Computed values

compound	functional	static dielectric constant	lab value
zinc-blende aluminum monophosphide	GGA-PBEsol	10	static permittivity = 9.8 (zincblende, 298 K)